{"compound": "CoNiCuAl3(010) surface", "space_group": "Amm2, orthorhombic", "system": "film thickness 8.2 Å", "method": "PBEsol", "surface energy γ [J m-2]": 1.68}
{"compound": "wurtzite indium mononitride(11-20) surface", "space_group": "P6_3mc, hexagonal", "system": "film thickness 3.6 Å", "method": "PBE+D3", "remark": "doubtful: it includes the strain energy of another functional's geometry", "surface energy γ [J m-2]": 1.26}
{"compound": "PdCoO2 delafossite(11-20) surface", "system": "film thickness 8.6 Å", "method": "CHGNet 0.3.0 (machine-learned potential)", "surface energy γ [J m-2]": 0.61}
{"compound": "HfZrSi2(100) surface", "space_group": "P2_1/m, monoclinic", "system": "film thickness 15.9 Å", "method": "PBE", "surface energy γ [J m-2]": 1.81}
{"compound": "Rb4PtPdC4(11-20) surface", "space_group": "P-3m1, trigonal", "system": "film thickness 8.0 Å", "method": "revPBE", "remark": "doubtful: it includes the strain energy of another functional's geometry", "surface energy γ [J m-2]": 0.36}
{"compound": "RuNiCu(110) surface", "space_group": "I4mm, tetragonal", "system": "film thickness 3.7 Å", "method": "PBE", "surface energy γ [J m-2]": 2.09}
{"compound": "Cs2GeF6", "space_group": "Fm-3m", "system": "(110) surface, 6.5 Å film", "method": "PET-MAD-S 1.6 (machine-learned potential)", "surface energy γ [J m-2]": 0.19}
{"compound": "MnFe6(001) surface", "space_group": "C2/m, monoclinic", "system": "film thickness 11.3 Å", "method": "MEAM (force field)", "surface energy γ [J m-2]": 2.30}
{"compound": "zinc tin trioxide(001) surface", "space_group": "C2/m, monoclinic", "system": "film thickness 17.6 Å", "method": "rigid-ion Morse (force field)", "surface energy γ [J m-2]": 1.07}
{"compound": "tetragonal WSi2", "space_group": "I4/mmm", "system": "(001) surface, 15.7 Å film", "method": "PBE", "remark": "doubtful: it includes the strain energy of another functional's geometry", "surface energy γ [J m-2]": 2.52}
{"compound": "CdHg2Zn2Te5(010) surface", "space_group": "Imm2, orthorhombic", "system": "film thickness 4.5 Å", "method": "PBEsol", "surface energy γ [J m-2]": 0.20}
{"compound": "Cu3Al2(001) surface", "space_group": "C2/m, monoclinic", "system": "film thickness 15.5 Å", "method": "PBEsol", "surface energy γ [J m-2]": 1.57}